CaMg2LaAg4 (R-3m) was studied in TM, where its near-Fermi-level density of states (DOS, window half-width ≈ 0.4 eV) equals 0.576 states/eV per atom.
A neutral vanadium vacancy defect (next to 1 Ti and 7 V) in TiV$_7$ (R$\bar{3}$m) (32-atom cell) was studied in SOGGA, where its near-Fermi-level density of states (DOS, window half-width ≈ 0.4 eV) equals 1.560 states/eV per atom.
Lu substituting for Hf (site 1 of 2) in HfSnS4 (P3m1) (1 in 6) was studied in HSE06+D3(BJ), where its calculated E$_{LUMO}$ − E$_{HOMO}$ equals 0.000 eV.
the (101) γ-SrRh$_2$As$_2$ surface (7.6 Å film) was studied in HSE06 (remark: doubtful: it includes the strain energy of another functional's geometry), where its γ$_{surf}$ equals 0.75 J m-2.
A Zn atom occupying a Ni lattice site in Nb$_2$PtNi (P4/mmm) (1 in 8) was studied in optPBE-vdW (remark: doubtful: it includes the strain energy of another functional's geometry), where its substitution energy equals 0.26 eV.
H$_4$FeO$_2$Br$_2$ (C2/m) was studied in HISS, where its calculated E$_{LUMO}$ − E$_{HOMO}$ equals 4.828 eV and its largest local magnetic moment (spin contribution) equals 3.578 Bohr magnetons.
Within PBEsol, a (001)-oriented film of Au$_6$Cu$_5$In (about 13 Å thick ({110} on the underlying cubic axes), with Ni for the outermost Au) is found to have a work function of 4.88 eV.
RuNi$_3$Ge$_2$ (Pmc2$_1$) was studied in r2SCAN, where its cell volume per atom equals 12.3 Å³/atom.
the (110) ScIrCoGa surface (F$\bar{4}$3m) (12.9 Å film) was studied in r2SCAN (remark: doubtful: the cells may be in different spin or electronic states, so their differences needn't come from the stated change), where its near-Fermi-level density of states (DOS, window half-width ≈ 0.2 eV) equals 0.516 states/eV per atom.
Within r2SCAN+D3(BJ), neutral antisite Ca on the Bi sublattice (site 2 of 2) in Ca$_8$AuBi$_5$ (I$\bar{4}$) (28-atom cell, from the pure elements) is found to have a formation energy E$_f$ of 3.63 eV.
Fe substituting for Cu in CuNb2O6 (P-1) (1 in 4) was studied in HISS (remark: not the ground state; doubtful), where its calculated width of the largest electronic gap close to E$_F$ equals 2.919 eV. Experimentally, CuNb2O6 (phase not stated) has a band gap of 1.9 eV (powder, p-type, solution combustion synthesis, calcined at 600 C).
lead hafnate (R$\bar{3}$c) was studied in PBEsol, where its onset of the high-absorption region (α ≥ 10/μm) equals 3.149 eV, its R at 589 nm equals 21.37 %, its refractive index at a wavelength of 589 nm equals 2.719, its imaginary part of the refractive index at 589 nm equals 0.000, its refractive index at a wavelength of 193 nm equals 2.306 and its imaginary part of the refractive index at 193 nm equals 1.992.
Within LDA, a neutral K vacancy defect (site 1 of 2) in K$_2$YBiS$_4$ (P2/m) (32-atom cell, from the pure elements) (remark: doubtful: it includes the strain energy of another functional's geometry) is found to have a formation energy E$_f$ of 3.50 eV.
Within r2SCAN, a Te atom occupying a Sb lattice site (site 1 of 2) in Ga$_4$PAs$_2$Sb (P3m1) (1 in 6) is found to have a lattice parameter a of 4.049 Å, a c-axis lattice parameter of 26.72 Å, a ⟨d⟩ from the doped site to its 4 NNs of 2.681 Å and a relative change in volume per atom of 0.644 %.
Within PBEsol, the (100) Ta$_4$Rh$_5$ surface (I4/mmm) (4.2 Å film) is found to have a work function of 4.55 eV.
A Ge atom occupying a Si lattice site in TiPdSi (Pnma) (1 in 8) was studied in r2SCAN, where its lattice parameter a equals 6.345 Å, its unit cell dimension b equals 3.778 Å, its c-axis lattice parameter equals 7.406 Å, its ⟨d⟩ from the doped site to its 9 NNs equals 2.614 Å and its relative change in volume per atom equals 0.657 %.